180-degree domain wall lying in (010) in ferroelectric Pca21 ZrO₂, with the tetragonal pattern reversed and the polar layers shifted by half a cell, strained across the polar axis by -1.5% along a and 0% along b
functional: r2SCAN+rVV10
mean bond distance around Zr atoms in the domain interior: 2.153 Å
mean bond length of Zr at the wall: 2.154 Å
mean Zr bond length at the transition state for domain-wall motion: 2.224 Å